Within r²SCAN+rVV10, the (0001) surface plane of hcp elemental cadmium in P63/mmc is found to have a specific surface energy of 0.5 J/m2. In experiments on Cd (phase not stated), the mean surface energy is 0.67 J/m² (573 K).

The (001) surface plane of K1 P3 Si3 in P2/m was studied in r²SCAN+rVV10, where its specific surface energy equals 0.3 J/m2.

Within DFT-PBE, the (211) surface of BaLaAu2 in Fm-3m is found to have a specific surface energy of 0.5 J/m2.

Within DFT-r2SCAN, the (100) surface plane of Hf1 Ir1 Pt1 in Pnma is found to have a specific surface energy of 2.2 J/m2.

Within r²SCAN+rVV10, the (0001) surface plane of Li1 O2 Tl1 in R-3m is found to have a specific surface energy of 0.8 J/m2.

Within DFT-r2SCAN, the (110) surface plane of Hg2 Lu1 Y1 in Fm-3m is found to have a specific surface energy of 1.1 J/m2.

Within DFT-PBE, the (001) surface plane of K1 P2 Rh2 in I4/mmm (alternate slab termination) is found to have a specific surface energy of 0.5 J/m2.

The (210) surface plane of La1 Lu1 Mg2 in Fm-3m was studied in DFT-r2SCAN, where its specific surface energy equals 1.0 J/m2.